With transition-state theory on r2SCAN+rVV10, we obtain for Al/1T-HfS<sub>2</sub> monolayer (single adatom) (remark: this method missed its lab check on barriers; may depend on the cell and k-mesh; only a scale, as the barrier is under 3 kT) a rate constant k<sub>hop</sub>(400 °C) per path, easiest direction of 1.9e+11 s⁻¹.
With HSE06 ΔSCF on r2SCAN geometries, we obtain for an In atom (neighbours O at 2.07, 2.16, 2.21 and 2.52 Å; H at 1.76 Å; nearest metal Ga at 3.08 Å; 1.76 Å from the defect) at an O vacancy holding one H (charge +1; as H on metal; the missing O was bonded to 2 In and 1 Zn; nearest metals In at 2.1 Å, Zn at 2.5 Å, Zn at 2.6 Å, In at 2.7 Å and Zn at 3.2 Å) in amorphous In-Ga-Zn oxide (In:Ga:Zn = 2:1:2) (remark: not checked against measurements; a learned potential made the glass; without the cell's charged background, about 0.2 eV higher per unit of positive charge) a XPS chemical shift ΔE<sub>b</sub> of the In 3d level relative to its mean in the defect-free film of 0.31 eV.
With ωB97M-V//r2SCAN+rVV10, we obtain for the reaction Si-H* + Sb(NMe2)3 → Si-Sb(NMe2)2* + HNMe2 (ligand exchange on a hydrogen-ended surface) on Si(100)-2×1 with both atoms of every dimer capped by a single H (1.18 nm² supercell) (remark: not checked against measurements) an activation energy with respect to the adsorbed reactant of 0.77 eV, a transition state energy with respect to the isolated reactants of -0.01 eV and a reverse activation energy from the adsorbed products of 0.49 eV.
With DD-PBE0 on HSE06 geometries, we obtain for substitutional Ag in cubic diamond (C) (-1 charge state, spin-1, near-C_3v symmetry) a summed spin population Σρ(Ag) of 0.40 electrons and a summed spin population Σρ(C) of 1.60 electrons.